{"compound": "Al5As3Se3(010)", "space_group": "Cm, #8", "method": "r2SCAN", "E_surf [J/m²]": 0.71}